{"compound": "NbV2S6", "space_group": "Cm", "method": "PET-OMat-S (machine-learned potential)", "remark": "doubtful: it includes the strain energy of another functional's geometry", "energy of mixing ΔE_mix (reference states: NbS2 and VS2, both in space group R3m) [meV/atom]": 16.57}